Compound, Space group, Case, Method, Remark, Result, experiment
Ti, P6₃/mmc, "(112̄9) surface, unreconstructed, vicinal to (0001)", r2SCAN+rVV10 on rescaled PBEsol geometries, "not checked against measurements; run without spin, though a magnetic state lies lower", work function φ 3.80 eV, "Ti (phase not stated): work function 4.16 eV (thermal work function, thermionic)"
amorphous oxide of Ga and Zn in the atomic ratio 1:2, -, "O atom (bonded to 2 Ga and 1 Zn; 3.05 Å from the defect) at an O vacancy holding one H (charge +1; as H on metal; the missing O was bonded to 1 Ga and 2 Zn; nearest metals Ga at 1.7 Å, Zn at 1.9 Å, Zn at 3.3 Å, Zn at 3.3 Å and Ga at 3.3 Å)", LAK on r2SCAN geometries, such values missed their lab check; a learned potential made the glass, ¹⁷O QCC (C_Q) 5.06 MHz, -